DFT results

Q: What does DFT-PBEsol give for the band of the rock of CH3 bonded to C (mixed with the C-C stretch of CH3 bonded to C; the 4th highest in wavenumber of 5 such; 2 modes per cell) at the reacting site after the step O-HfCl3* + tBuOH → O-HfCl2(OtBu)* + HCl (earlier: HfCl4 binds at O-H and loses Cl as HCl) on hydroxylated α-cristobalite SiO2(101) (single silanols, 4.9 OH/nm²) (1.6 nm² supercell) (remark: not checked against measurements; the product may have lower forms)?
A: The per-cell infrared absorption intensity for light polarized normal to the surface is 4.7 km/mol.